Simulation summary

Within HSE, a Ti vacancy in a stack of amorphous HfO2 between TiN(001) electrodes (in the electrode, 4.2 Å from interface 1, coordinated by 6 N, 8.6×10¹³ cm⁻²) (remark: one site in one model; only its sign was checked against measurements) is found to have a Δφ_bn (positive if EWF rises) of -0.03 eV.